Task: estimate the HISS result for Zn on Ga's site next to a vacancy of Ga in InGaZnO4 (P2/m) (with its cations ordered, net spin 3 μB at charge +1 and 2 μB at charge 0, in a metastable form at charge +1) (remark: the same atoms are lower as another defect; such values missed their lab check).
Answer: 1D effective phonon energy ħΩ, charge +1, +1/0 CCD 21 meV, reorganisation energy λ for q = 0, starting at the q = +1 equilibrium geometry 1.52 eV, mean number of phonons emitted (Huang–Rhys factor) on relaxing in charge state 0 from the charge +1 geometry 48, 1D effective phonon energy ħΩ, charge 0, +1/0 CCD 29 meV and photoluminescence linewidth at 0 K for recombination of a conduction-band electron with the defect in charge state +1 0.51 eV